With harmonic transition-state theory on RPBE//rev-vdW-DF2, we obtain for the elementary step TiBr4* + AlCl2* → AlBrCl2* + TiBr3* on the Al-terminated (110) surface of γ-TiAl (remark: may include the slab's own magnetism) a log10(k_rev/s⁻¹) at 300 °C, per site at unit coverages of 8.0.

Calculations on the band of the Al-O stretch of OH bonded to Al (one mode per cell) on AlN(10-10) with OH and H coadsorbed one per site on all first-layer Al and N atoms respectively (A_cell = 0.9 nm²) with rev-vdW-DF2 (remark: not checked against measurements) yield an I_IR per cell (E ⊥ surface) of 320 km/mol.

With ωB97X-D3(BJ), we obtain for gaseous Al(tBu)2⁻ (singlet, anion of: bis(tert-butyl)aluminium) an energy of zero-point vibrations of 6.530 eV.

With ωB97X-D3(BJ), we obtain for gaseous CH2FCl⁺ (doublet, cation of: chlorofluoromethane) a Hirshfeld spin population ρ_spin(F) of 0.04 and a Hirshfeld spin population ρ_spin(Cl) of 0.72.

With binary-encounter-Bethe (BEB) theory on Hartree-Fock orbitals with an ωB97M-V threshold, we obtain for gaseous C2F5COF (name: pentafluoropropionyl fluoride) (remark: not checked against measurements) an ionization rate constant K_iz for Maxwellian electrons at T_e = 2 eV of 1.8e-17 m³/s, an ionization rate constant K_iz for Maxwellian electrons at T_e = 3 eV of 2.7e-16 m³/s, an ionization rate constant K_iz for Maxwellian electrons at T_e = 5 eV of 3.5e-15 m³/s and an ionization rate constant K_iz for Maxwellian electrons at T_e = 10 eV of 3.3e-14 m³/s.

With RPBE//r²SCAN+rVV10, we obtain for the reaction 1/2 H2(g) → H(surface) on initially bare NiSi(010), in the setting Pnma, whose b is the shortest axis, after adsorbing 14.2 H per nm² (1.13 nm² cell) (remark: not checked against measurements; a rebuilt layer, which a real surface needn't reach; the starting surface has a lower form) a mean ΔE_rxn from zero up to this coverage of -0.12 eV and an average reaction energy from 10.6 per nm² to this coverage of 0.08 eV.

Calculations on an O atom (bonded to 1 Ga and 3 Zn; 3.10 Å from the defect) at an O vacancy (charge +2; the missing O was bonded to 1 In, 1 Ga and 1 Zn; nearest metals Zn at 2.4 Å, In at 2.5 Å, Ga at 2.7 Å, Zn at 3.0 Å and In at 3.2 Å) in a-InGaZnO4 (low density, 5.53 g/cc) with LAK on r²SCAN geometries (remark: such values missed their lab check; a learned potential made the glass) yield a ¹⁷O NMR quadrupolar coupling parameter C_Q of -2.26 MHz.

With PBEsol ΔSCF on r²SCAN+rVV10 geometries, we obtain for an O atom (in ClOS; bonded to S, and to Hf of the surface) of reacted SOCl2 (split into ClOS (on Hf and O) and Cl (on Hf)) on hydroxylated monoclinic HfO2(-111) surface (2.3 terminal OH/nm², 2.3 bridging OH/nm²) (surface concentration Γ = 0.76 nm⁻²) (remark: its lab check passed, but had no case like this; other products may be lower) an O 1s binding energy (referenced to the vacuum level of the adsorbate-free surface, calibrated to one measured line) of 537.84 eV and an O 1s chemical shift referenced to the substrate's own O 1s line of 2.49 eV.

Calculations on Ir(Al) in CuAl2 (copper dialuminide) [I4/mcm, no. 140] with r2SCAN meta-GGA (remark: not checked against measurements) yield a ΔE_f relative to the most stable Ir site (Cu-rich limit set by E_f = 0 for a native defect) of 0.72 eV, a ΔE_f relative to the most stable Ir site (Al-rich limit set by E_f = 0 for a native defect) of 2.06 eV and a ΔE_f relative to the most stable Ir site (midpoint chemical potentials) of 1.39 eV.

With PBEsol (partly with r²SCAN force constants) + T-matrix, we obtain for Ca(Si) in zinc-blende Ge0.5Si0.5 (ordered configuration, neutral defect, Ca displaced from the lattice site on relaxation) (remark: not checked against measurements; rough, as its electronic state depends on the k-points; the real, disordered material conducts heat much less well; rough, as an atom is too loosely held to be harmonic; rough, as it relaxed to another structure than r2SCAN's; that move may be an artifact of one k-point; rough, as its distortion may be an artifact of one k-point; sensitive to a small gap between the defect's levels) a ν_res for phonon scattering of 1.3 THz.

With BEEF-vdW on rev-vdW-DF2 geometries, we obtain for an ordered monolayer of the phosphonic acid C18H39O3P (R-PO(OH)2 → RPO3H* + H*, R = octadecyl, H* on a surface anion) on bare monoclinic WO3(001) (remark: not checked against measurements; a small difference, which magnifies errors; at one density or more, protons moved, so the layer isn't quite the equation's product) a differential reaction energy per molecule from 1.84 to 3.69 molecules/nm² (negative = favorable) of -2.2 eV.

With ωB97M-V//ωB97X-D3(BJ), we obtain for the gas-phase dissociation Ru(allyl)Cl(CO)⁺ → RuCl(CO)⁺ + allyl (remark: not checked against measurements) a dissociation energy at 0 K of 3.42 eV.

Calculations on the reaction NbF5* + Si* → NbF4* + SiF* on Si-terminated NbSi2(10-12) with harmonic transition-state theory on RPBE//rev-vdW-DF2 yield a log10 of the forward rate constant in site⁻¹ s⁻¹ at 200 °C and unit coverages of 6.2, a log10 of the forward rate constant in site⁻¹ s⁻¹ at 300 °C and unit coverages of 7.3, a log10 of the forward rate constant in site⁻¹ s⁻¹ at 400 °C and unit coverages of 8.2 and a log10(k_rev/s⁻¹) at 300 °C, per site at unit coverages of -7.0.

With PBE0-D3(BJ), we obtain for gaseous SiH2(CO) a Si-H bond length (central atom to ligand) of 1.514 Å, a Si-C bond length (central atom to ligand) of 1.867 Å, an intrinsic atomic orbital charge on the central Si of 0.08 e and a q(Si) of the central atom from Bader analysis of 1.58 e.

With ωB97M-V//ωB97X-D3(BJ), we obtain for I atom elimination from MoClI upon gas-phase electron capture to leave the MoCl⁻ anion (remark: not checked against measurements; a ground state's spin is unsure) a thermochemical threshold E_th(0 K) of 1.44 eV.

Calculations on the reaction O-H* + Mo(C6H6)2 → O-Mo(C6H6)(C6H6·H)* on hydroxylated monoclinic ZrO2(-111), with 4.5 bridging OH per nm² (1.33 nm² cell, gas at 10 Pa) with transition-state theory on HSE06-D3(BJ)//r²SCAN+rVV10 (remark: r2SCAN+rVV10 missed its lab check on sticking probabilities; a lower path may exist; a structure isn't fully relaxed; from a constrained structure, not a true saddle; with estimated vibrations) yield a base-10 logarithm of the per-site net rate in s⁻¹ at 150 °C, assuming no competing reactions of -23.0, a base-10 logarithm of the per-site net rate in s⁻¹ at 250 °C, assuming no competing reactions of -18.6, a base-10 logarithm of the per-site net rate in s⁻¹ at 350 °C, assuming no competing reactions of -15.7 and a base-10 logarithm of the per-site net rate in s⁻¹ at 450 °C, assuming no competing reactions of -13.5.